First-principles data

With r²SCAN, we obtain for Mg substituting for Co in TiCoGe (space group P31m) (1 in 9) (remark: doubtful: the cells may be in different spin or electronic states, so their differences needn't come from the stated change) a substitution energy E_sub of 0.52 eV.

With PET-OMat-S (machine-learned potential), we obtain for Al substituting for Ge in LaIr2SnGe (space group P4/nmm) (1 in 8) a substitution energy E_sub of -0.15 eV.

With TM, we obtain for V substituting for Nb (next to 2 Au and 12 Nb) in Nb3Au2 (space group I4/mmm) (1 in 15) (remark: doubtful: it includes the strain energy of another functional's geometry) a substitution energy E_sub of 0.29 eV.

With PET-OMat-S (machine-learned potential), we obtain for Pd_Sn in tetragonal Cu2ZnSnSe4 (CZTSe) (space group I-42m) (on 1 of 4 sublattice sites) a substitution energy E_sub of 1.31 eV.

With optB88-vdW, we obtain for Ga_Ge (site 2 of 3) in trigonal ZrNi6Ge6 (space group P-31m) (on 1 of 18 sublattice sites) (remark: doubtful: it includes the strain energy of another functional's geometry) a substitution energy E_sub of -0.43 eV.

Calculations on Bi_Sn in trigonal La3Ir2PtSn3 (space group P31m) (on 1 of 9 sublattice sites) with GGA-PBEsol yield a substitution energy E_sub of 0.46 eV.

Calculations on Cu_Ni (site 2 of 3) in monoclinic Pt5Ni7 (space group C2/m) (on 1 of 21 sublattice sites) with SevenNet-0 (machine-learned potential) yield a substitution energy E_sub of -0.18 eV.

With OFR2, we obtain for Mg_Nb in CrB-type niobium monoboride (on 1 of 14 sublattice sites) (remark: doubtful: it includes the strain energy of another functional's geometry) a substitution energy E_sub of 2.46 eV.

Calculations on Ge substituting for In (site 1 of 4) in In4Ga3Sb7 (space group Cm) (1 in 12) with r²SCAN (remark: doubtful) yield a substitution energy E_sub of 0.96 eV.

With r²SCAN+D3(BJ)-ATM, we obtain for Hf_La in cubic SrLa2O4 (space group Fd-3m) (on 1 of 8 sublattice sites) a substitution energy E_sub of 0.79 eV.

Calculations on O_P (site 1 of 2) in monoclinic In3NPAs (space group Cm) (on 1 of 6 sublattice sites) with HSE (remark: doubtful: it includes the strain energy of another functional's geometry) yield a substitution energy E_sub of -1.08 eV.

With r²SCAN, we obtain for Ca_In in CsCl-type PdIn (on 1 of 16 sublattice sites) (remark: doubtful) a substitution energy E_sub of -0.62 eV.

With r²SCAN, we obtain for Sb_Pb (site 1 of 2) in tetragonal Pb7SnS8 (space group I4/mmm) (on 1 of 14 sublattice sites) (remark: doubtful) a substitution energy E_sub of 1.58 eV.

With HSE, we obtain for Te_S (next to 2 Cu and 1 V) in orthorhombic RbCu2VS4 (space group Ama2) (on 1 of 16 sublattice sites) a substitution energy E_sub of 0.90 eV.

Calculations on Zr_Y (site 2 of 2) in tetragonal Y3ScPt12 (space group P4/mmm) (on 1 of 6 sublattice sites) with r²SCAN yield a substitution energy E_sub of -0.37 eV.

Calculations on As_Se in monoclinic BaAg2SiSe2Te2 (space group C2) (on 1 of 8 sublattice sites) with GGA-PBEsol yield a substitution energy E_sub of 1.16 eV.

With r²SCAN-L, we obtain for S_Se (site 1 of 2) in monoclinic Sc3SbSe2 (space group C2/c) (on 1 of 12 sublattice sites) a substitution energy E_sub of -0.59 eV.

Calculations on P_Te (site 1 of 2) in monoclinic Al2Te2BrI (space group Cm) (on 1 of 12 sublattice sites) with HSE06+D3(BJ) (remark: doubtful: it includes the strain energy of another functional's geometry) yield a substitution energy E_sub of 1.93 eV.

With r²SCAN+rVV10, we obtain for K_Ba (10-fold site) in monoclinic Ba2V3O9 (space group P21) (on 1 of 4 sublattice sites) (remark: doubtful: it includes the strain energy of another functional's geometry) a substitution energy E_sub of 3.82 eV.

Calculations on Ni_Fe (next to 2 Fe and 10 Mn) in orthorhombic Mn13Fe3 (space group Amm2) (on 1 of 6 sublattice sites) with GGA-PBEsol (remark: doubtful: the cells may be in different spin or electronic states, so their differences needn't come from the stated change) yield a substitution energy E_sub of -0.01 eV.

With SG4, we obtain for Cl substituting for Se (site 1 of 2) in Hg4SSe3 (space group Pmn21) (1 in 12) a substitution energy E_sub of -0.10 eV.

Calculations on C_S in trigonal La3Bi2S (space group P-3m1) (on 1 of 4 sublattice sites) with HSE yield a substitution energy E_sub of 5.09 eV.

Calculations on C_Se in tetradymite-type Bi2Te2Se (space group R-3m) (on 1 of 7 sublattice sites) with TM (remark: doubtful: it includes the strain energy of another functional's geometry) yield a substitution energy E_sub of 5.65 eV.

With rVV10, we obtain for Ta_Sn (site 4 of 4) in trigonal Sn4S6SeTe (space group P3m1) (on 1 of 16 sublattice sites) a substitution energy E_sub of -1.65 eV.